{"compound": "InPt3", "space_group": "No. 139", "system": "no spin", "observed": "InPt3 (yixunite, Pm-3m): density 18.33 g/cm³ (given as specific gravity)", "method": "DFT (r2SCAN)", "density [g/cm³]": 17.82, "cohesive energy [eV/atom]": 5.20, "states at Fermi level [per eV per atom]": 0.771}
{"compound": "Tc8Ti10BaGe2", "space_group": "No. 123", "method": "DFT (r2SCAN)", "shear modulus [GPa]": 54, "Young's modulus [GPa]": 140}
{"compound": "Na3MgP2O6N", "space_group": "C2221", "method": "r²SCAN+rVV10", "density [g/cm³]": 2.85, "energy above competing phases [meV/atom]": 33, "cohesive energy [eV/atom]": 4.95}
{"compound": "InAuSe2", "space_group": "No. 121", "method": "HSEsol", "energy of formation [eV/atom]": -0.43}
{"compound": "LuCaSi2", "space_group": "No. 51", "method": "DFT (r2SCAN)", "shear modulus [GPa]": 56, "Young's modulus [GPa]": 133}
{"compound": "Mo9Hf7Si8", "space_group": "No. 6", "method": "DFT (r2SCAN)", "shear modulus [GPa]": 111, "Young's modulus [GPa]": 281}
{"compound": "Mg3Ni2Sn", "space_group": "Fd-3m", "method": "hybrid DFT (HSE06)", "calculated band gap [eV]": 0.00}
{"compound": "CdGe3O7", "space_group": "No. 2", "method": "DFT (r2SCAN)", "volume [Å³/atom]": 11.5}
{"compound": "Hf3Ge", "space_group": "No. 82", "method": "DFT (r2SCAN)", "volume [Å³/atom]": 20.3}
{"compound": "BeLi2O2", "space_group": "No. 122", "method": "PBE0", "calculated band gap [eV]": 8.25}
{"compound": "Ta7O13N3", "space_group": "No. 160", "method": "derived from HSE06, and from the study of self-trapping (r²SCAN, with the carrier's self-interaction removed), with any spin-orbit correction", "calculated band gap, with any spin-orbit shift, less the depth of the self-trapped electron's level [eV]": 2.44}
{"compound": "AcAsS", "space_group": "No. 62", "method": "DFT (r2SCAN)", "bulk modulus [GPa]": 70}
{"compound": "Zr4Sc9KO2", "space_group": "No. 187", "method": "DFT (r2SCAN)", "density [g/cm³]": 3.97, "energy above competing phases [meV/atom]": 167, "cohesive energy [eV/atom]": 4.74, "states at Fermi level [per eV per atom]": 0.74}
{"compound": "NiZrSiTe", "space_group": "No. 129", "method": "DFT (r2SCAN)", "net moment [μB/atom]": 0.00}
{"compound": "Cr4AlAgTe8", "space_group": "No. 216", "method": "DFT (PBEsol)", "volume [Å³/atom]": 25.8}
{"compound": "CoSe", "space_group": "R3m", "system": "(10-10) surface, slab: large", "method": "DFT (r2SCAN)", "adsorption energy of COOH by r2SCAN [eV]": -0.88, "adsorption energy of HCOO by r2SCAN [eV]": -1.99, "adsorption energy of COOH less that of HCOO by r2SCAN [eV]": 1.110}
{"compound": "Hf2N2Po", "space_group": "No. 71", "method": "hybrid DFT (HSE06)", "volume [Å³/atom]": 19.8}
{"compound": "Cs2LiMgAsTe", "space_group": "P21/m", "method": "r²SCAN+rVV10", "density [g/cm³]": 4.30, "energy above competing phases [meV/atom]": 37, "cohesive energy [eV/atom]": 2.79}
{"compound": "Cu12Sr5GeSi6Se24", "space_group": "No. 5", "method": "r²SCANh", "calculated least direct gap [eV]": 2.00, "density [g/cm³]": 4.92, "energy above competing phases [meV/atom]": 47}
{"compound": "silver fluoride (AgF)", "space_group": "No. 63", "observed": "AgF (cubic, Fm-3m): formation enthalpy -206 kJ/mol (298 K)", "method": "rev-vdW-DF2", "energy of formation [eV/atom]": -0.94}
{"compound": "AlGa2Ta", "space_group": "No. 119", "method": "DFT (r2SCAN)", "net moment [μB/atom]": 0.00}
{"compound": "SnCo", "space_group": "No. 191", "system": "(11-20) face", "method": "DFT (r2SCAN)", "surface energy [J/m2]": 1.30}
{"compound": "V2TiO7", "space_group": "No. 5", "system": "(101) face", "method": "DFT (r2SCAN)", "ionization energy [eV]": 8.05}
{"compound": "NiPt3Si4", "space_group": "Pm", "system": "interstitial H", "method": "DFT (r2SCAN)", "change of the cell's net moment with one H atom added [μB]": 0.00}